Compound, Space group, Theory, Result
B36 C1 Li3 Si9, R3m, r2SCAN meta-GGA, L* value 48; a* 2; CIELAB yellow-blue coordinate b* -8; CIELAB chroma C* 8
Cd1 Hg2, I4/mmm, r2SCAN meta-GGA, reflectivity (450 nm) 64 %; reflectivity (550 nm) 77 %; reflectivity (633 nm) 78 %; reflectivity (650 nm) 77 %